Simulation summary

* C13H9ClO4 in P21: r2SCAN+rVV10 conduction-band effective mass at 4° from the a axis 1.4 m_0, electron effective mass along [010] 5.3 m_0, electron m* at 4° relative to the a–b plane normal 5.3 m_0
* BaTmFe4O7 in P21: r2SCAN+U V/N 13.7 Å3/atom
* monoclinic BaCrS3 (barium chromium sulfide) in Cm, no. 8: r²SCAN density of states at the Fermi energy 0.62 per eV per atom
* half-Heusler LiInSn: r²SCAN L* value 76, a* value 2, CIELAB yellow-blue coordinate b* -5, CIELAB chroma 5
* tetragonal BaCaMgAu2 intermetallic in I-4m2, no. 119: r²SCAN V/N 28.1 Å3/atom
* orthorhombic Y3HfP4 (yttrium hafnium phosphide) in Cmmm, no. 65: r²SCAN C_abs/V of a small sphere in water (400–700 nm) 11 μm²/μm³, C_abs/V of a small sphere in water (700–1350 nm) 11 μm²/μm³
* tetragonal LaPt2Zn9 intermetallic in I4_1/amd, no. 141: r²SCAN calculated band gap 0.00 eV
* tetragonal MgVPt6 intermetallic in P4/mmm, no. 123: r²SCAN V/N 14.9 Å3/atom
* tetragonal FeNi2Rh9 intermetallic in P4/mmm, no. 123: r²SCAN NN Ni–Rh separation 2.63 Å, minimum Rh–Rh interatomic distance 2.64 Å, NN Fe–Rh separation 2.66 Å
* tetragonal Ta3V2Ru intermetallic in P4/mmm, no. 123: r²SCAN V/N 15.6 Å3/atom
* orthorhombic Ti2I5Br in Amm2, no. 38: HSE06 calculated minimum direct band gap 2.07 eV, bandgap calculated with spin–orbit coupling (SOC) 2.05 eV
* tetragonal Ba4SiAs4 in P4_2/nmc, no. 137: r2SCAN+rVV10 energy separation ΔE to the next valence band 0.00 eV
* rhombohedral Hf3V8In intermetallic in R3m, no. 160: r²SCAN calculated band gap 0.00 eV
* hexagonal MgAuAl intermetallic in P-62m, no. 189: r²SCAN Au 5d partial density of states at the Fermi level per eV per Au atom 0.085, Al 3p partial density of states at the Fermi level per eV per Al atom 0.54
* rhombohedral barium stannate in R-3m, no. 166: r²SCAN hull distance 114 meV per atom, cohesive energy 5.11 eV/atom, density 6.55 g/cm³, E_form (SOC) -2.344 eV/atom; vs experiment: BaSnO3 (perovskite type, Pm-3m): density = 7.232 g/cm³ (X-ray cell volume)
* Mg9In2Ga in P4/mmm: r²SCAN L* value 92, a* value 2, CIELAB yellow-blue coordinate b* 0.00, CIELAB chroma 2
* orthorhombic Ba2Y2CuPtO8 in Pnma, no. 62: r²SCAN electron effective mass along [010] 13 m_0
* triclinic Sr8MgMn6O20 (strontium magnesium manganese oxide) in P1, no. 1: r2SCAN+U net magnetization 0.00 μB per atom
* tetragonal Au14ZnIn intermetallic in P4/mmm, no. 123: r²SCAN C_abs/V of a small sphere in water (400–700 nm) 29 μm²/μm³, C_abs/V of a small sphere in water (700–1350 nm) 1.1 μm²/μm³
* monoclinic C11H11BrO2S in Cc, no. 9: r2SCAN+rVV10 energy separation ΔE to the next valence band 0.00 eV
* Pb2CoPuO8 in P2/m: r²SCAN average electron effective mass 0.90 m_0
* trigonal La6MnSn2S14 (lanthanum manganese tin sulfide) in P3, no. 143: r²SCAN occupied Sn 5s band center relative to the valence band maximum -8.86 eV, Sn 5p electron count per atom (filled states) 2.0, S 3p electron count per atom (filled states) 4.7, occupied S 3p band center relative to the valence band maximum -2.48 eV
* Zr6In5Sn in Immm: r²SCAN optical dielectric constant (real part, 633 nm) 2.1, optical dielectric constant (imaginary part, 633 nm) 17
* monoclinic Tl2Rh2SnO6 (thallium rhodium tin oxide) in C2/m, no. 12: r²SCAN energy separation ΔE to the next valence band 0.02 eV
* monoclinic NbSbO5 in C2/c, no. 15: r²SCAN energy separation ΔE to the next valence band 0.31 eV
* trigonal Zn3Ga4Al2 intermetallic in P3m1, no. 156: r²SCAN spectral extent of optical hyperbolicity 0.00 eV, ⟨ε2^inter⟩ (800–2500 nm) 105
* monoclinic Na4Ca2TiAs4 (sodium calcium titanium arsenide) in Cc, no. 9: r2SCAN+rVV10 NN Ti–As separation 2.43 Å, NN Na–As separation 2.84 Å, NN Ca–As separation 2.97 Å
* cubic SrLa3Ni intermetallic in Pm-3m, no. 221: r²SCAN Bader volume averaged over Sr sites 29.9 Å3, Bader volume averaged over La sites 41.9 Å3, Bader volume averaged over Ni sites 31.4 Å3
* triclinic C14H14Cu2I2N4 in P-1, no. 2: r2SCAN+rVV10 calculated minimum direct band gap 1.36 eV, bandgap calculated with spin–orbit coupling (SOC) 1.25 eV
* orthorhombic Y3MgRhPt2Zn2 in Amm2, no. 38: r²SCAN bulk modulus K 101 GPa
* orthorhombic CoNi2 intermetallic in Pnma, no. 62: r²SCAN magnetization 1.22 T, spin polarization at the Fermi level -59 %
* rhombohedral YTi2Rh4Al intermetallic in R-3m, no. 166: r²SCAN calculated band gap 0.00 eV